Computed values

Within PBE, Ni$_3$RuSi$_4$ (Pm) is found to have a mean Ru-site bond distance (CN = 10) of 2.578 Å. Pt$_3$RuGeSi$_3$ (Pm) was studied in PBE, where its mean Ru-site bond distance (CN = 10) equals 2.668 Å. Within PBE, the iridium platinum ruthenium silicide Ir2PtRuSi4 (Pm) is found to have a mean Ru-site bond distance (CN = 10) of 2.667 Å. Within PBEsol, NiRu$_3$Si$_4$ (Pm) is found to have a mean Ru-site bond distance (CN = 10) of 2.609 Å. AlCd$_2$Ru (Pm) was studied in PBEsol, where its mean Ru-site bond distance (CN = 10) equals 2.733 Å. Within PBEsol, the platinum ruthenium nickel silicide PtRuNi2Si4 (Pm) is found to have a mean Ru-site bond distance (CN = 10) of 2.598 Å. Within PBE, Ni$_2$RuCoSi$_4$ (Pm) is found to have a mean Ru-site bond distance (CN = 10) of 2.575 Å. IrRu7Ge2Si6 (Pm) was studied in PBE, where its mean Ru-site bond distance (CN = 10) equals 2.674 Å. Within PBE, PtRu3GeSi3 (Pm) is found to have a mean Ru-site bond distance (CN = 10) of 2.683 Å. Ru$_2$Pt$_2$GeSi$_3$ (Pm) was studied in PBE, where its mean Ru-site bond distance (CN = 10) equals 2.673 Å. Ru2Ni2GeSi3 (Pm) was studied in PBEsol, where its mean Ru-site bond distance (CN = 10) equals 2.608 Å. Ni$_3$RuSiGe$_3$ (Pm) was studied in r2SCAN, where its mean Ru-site bond distance (CN = 10) equals 2.609 Å.